Computed values

At the DD-PBE0 on HSE06 geometries level, As on N's site next to Mn on Ga's site in wurtzite GaN (P63mc) (charge 0, spin 2, about C3v symmetry, nucleus: N with 3 Ga at 1.92 to 1.93 Å and 1 Mn at 1.99 Å, 1.99 Å from the atom with the most spin, mean of 3 alike) shows an isotropic part of the nitrogen-14 hyperfine tensor of 0.41 MHz, a ¹⁴N dipolar HFCC A_dip (A∥ = A_iso + 2A_dip) of -0.32 MHz, a ¹⁴N nuclear quadrupole coupling constant of -1.18 MHz and a spin-up minus spin-down electron count in the atom's Voronoi cell of 0.052 electrons.
At the r2SCAN on HSE06 geometries level, a Na-for-Al substitution (Na_Al) in wurtzite AlN (charge +2, spin 1, about C3v symmetry, nucleus: N with 3 Al at 1.91 Å and 1 Na at 2.28 Å, 3.58 Å from the atom with the most spin) (remark: the ground state is unsure; may be spin-contaminated; in a test radical the isotropic part was over 25% off the all-electron value) shows an isotropic part of the nitrogen-14 hyperfine tensor of -19.5 MHz and a ¹⁴N dipolar HFCC A_dip (A∥ = A_iso + 2A_dip) of -16.2 MHz.
At the r2SCAN on HSE06 geometries level, Mg on B's site next to interstitial H in h-BN (P63/mmc) (at the measured lattice, charge +1, spin 1/2, about C1 symmetry, nucleus: N with 3 B at 1.44 to 1.46 Å, 2.42 Å from the atom with the most spin) (remark: in a test radical the isotropic part was over 25% off the all-electron value) shows an isotropic part of the nitrogen-14 hyperfine tensor of 7.91 MHz and a ¹⁴N dipolar HFCC A_dip (A∥ = A_iso + 2A_dip) of 2.84 MHz.